## Sc₄AsP₂Te in Cmmm
HSE06 results
theoretical bandgap energy: 0.00 eV